Calculated properties

With MACE-MPA-0 (machine-learned potential), we obtain for ordered Si₀.₅Ge₀.₅O₂ (F4̄3m) an energy of formation of -2.33 eV per atom. Calculations on ordered Ga₀.₈Al₀.₂Sb (I4̄m2) with LDA yield an energy of formation of -0.16 eV per atom. Calculations on VMoS₄ (C2/m) with LDA yield an energy of formation of -0.95 eV per atom. Calculations on WSTe (P-6m2) with r2SCAN+rVV10 (remark: doubtful: it includes the strain energy of another functional's geometry) yield an energy of formation of -0.42 eV per atom. With PET-OMat-S (machine-learned potential), we obtain for PdNiSi₂ (Pmn2₁) an energy of formation of -0.45 eV per atom. With MACE-MPA-0 (machine-learned potential), we obtain for BaPbGe2O6 (P4/mmm) an energy of formation of -1.82 eV per atom. With PET-OMat-S+D3(BJ) (machine-learned potential), we obtain for Cs₄MnAs₂Cl₁₂ (R3̄m) an energy of formation of -1.66 eV per atom. With PBE, we obtain for filled skutterudite LaFe₄Sb₁₂ an energy of formation of -0.20 eV per atom. With PBE, we obtain for CsPbCl3 (Amm2) an energy of formation of -1.58 eV per atom. With revTPSS, we obtain for bismuth ferrite (R3m) (remark: doubtful: it includes the strain energy of another functional's geometry) an energy of formation of -1.16 eV per atom. With SevenNet-0 (machine-learned potential), we obtain for Pb₃CdSn₂Se₆ (Cmmm) an energy of formation of -0.51 eV per atom. With PBEsol, we obtain for Li2CdSiTe4 (I-4) (remark: doubtful: it includes the strain energy of another functional's geometry) an energy of formation of -0.47 eV per atom. With r2SCAN+rVV10, we obtain for ScNb2VB4 (P1) (P1 order with 59% unlike pairs) an energy of formation of -0.74 eV per atom. Calculations on ordered Ta₀.₅Nb₀.₅Co₃ (Fm3̄m) with r2SCAN yield an energy of formation of -0.04 eV per atom. With revTPSS, we obtain for A15 Cr₃Pt (starting from the Pm-3n structure) an energy of formation of 0.04 eV per atom. Calculations on ordered In₀.₅Al₀.₅Sb (R3m) with PET-OMat-S (machine-learned potential) yield an energy of formation of -0.11 eV per atom.